DFT results

We ran r2SCAN meta-GGA on Sc4SbSeBr4 (space group #10) and found that its magnetic moment is 0.00 μB per atom.

We ran r2SCAN meta-GGA on ScGa2 (space group #74) and found that its magnetic moment is 0.00 μB per atom.

We ran r²SCAN+rVV10 on AgCuMgGeTe4 (space group #82) and found that its magnetic moment is 0.00 μB per atom.

We ran r2SCAN meta-GGA on Sr10O(AsO4)6 (space group #174) and found that its magnetic moment is 0.00 μB per atom.

When NaMoO2 (space group #194) is calculated with r²SCAN+U, the magnetic moment is 0.00 μB per atom.

When LiAl3P2S2 (space group P-4m2) is calculated with r2SCAN meta-GGA, the magnetic moment is 0.00 μB per atom.

We ran r²SCAN+rVV10 on La3SnO2 (space group I4/mmm) and found that its magnetic moment is 0.00 μB per atom.

When YAuC (space group #12) is calculated with r2SCAN meta-GGA, the magnetic moment is 0.00 μB per atom.

We ran r²SCAN+U on LiCu3Hf2O6 (space group #193) and found that its magnetic moment is 0.00 μB per atom.

When Cs2Hf3Ge3WO16 (space group #8) is calculated with r²SCANh, the magnetic moment is 0.00 μB per atom.

When Ta2Nb4PtAl (space group #47) is calculated with r2SCAN meta-GGA, the magnetic moment is 0.00 μB per atom.

We ran r²SCAN+U on ferric titanate (Fe2TiO5) (space group #36) and found that its magnetic moment is 0.00 μB per atom.

We ran r²SCAN+rVV10 on CsAu5Ga8 (space group Cmmm) and found that its magnetic moment is 0.00 μB per atom.

When Zn3Te2Se (space group #9) is calculated with r²SCAN+rVV10, the magnetic moment is 0.00 μB per atom.

When Pt2GaGe3 (space group #115) is calculated with r2SCAN meta-GGA, the magnetic moment is 0.00 μB per atom.

We ran r²SCAN+rVV10 on Cs2Au2Cd (space group #71) and found that its magnetic moment is 0.00 μB per atom.

When PbPdO2 (space group Imma) is calculated with r²SCAN+rVV10, the magnetic moment is 0.00 μB per atom.

We ran DFT (PBEsol) on ReRuAl (space group P4mm) and found that its magnetic moment is 0.00 μB per atom.

We ran r2SCAN meta-GGA on Hf3SiO8 (space group #215) and found that its magnetic moment is 0.00 μB per atom.

When Cu2CdGeSe2S2 (space group #5) is calculated with r2SCAN meta-GGA, the magnetic moment is 0.00 μB per atom.

We ran r²SCAN0 on potassium hexafluoroplumbate (K2PbF6) (space group #164) and found that its magnetic moment is 0.00 μB per atom.

We ran r2SCAN meta-GGA on RbNa2PO4 (space group #31) and found that its magnetic moment is 0.00 μB per atom.

When Ca2Hf2OF12 (space group #8) is calculated with r²SCAN+rVV10, the magnetic moment is 0.00 μB per atom.

We ran HSEsol on CdZnP4 (space group Pna21) and found that its magnetic moment is 0.00 μB per atom.

When PbHf3O8 (space group P-4m2) is calculated with HSE06 hybrid DFT, the magnetic moment is 0.00 μB per atom.

When Sr3Ru2Sb4O18 (space group #162) is calculated with r2SCAN meta-GGA, the magnetic moment is 0.00 μB per atom.

We ran r2SCAN meta-GGA on 1T-rhodium ditelluride and found that its magnetic moment is 0.00 μB per atom.

We ran HSE06 hybrid DFT on WBO3 (space group R-3c) and found that its magnetic moment is 0.00 μB per atom.

We ran DFT (PBEsol) on CaAlZr6N8 (space group P3m1) and found that its magnetic moment is 0.00 μB per atom.

We ran r2SCAN meta-GGA on K4Ga3AlO8 (space group #29) and found that its magnetic moment is 0.00 μB per atom.

When Sn2AsSe (space group #166) is calculated with DFT (PBEsol), the magnetic moment is 0.00 μB per atom.

When LaAgSe2 (space group P21/c) is calculated with r2SCAN meta-GGA, the magnetic moment is 0.00 μB per atom.